Calculated properties

Within HISS, NbTaCr$_2$C$_4$ (space group Imma) (ordered, space group Imma, 62% unlike pairs) (remark: not the ground state) is found to have a net moment of 0.67 μB per atom.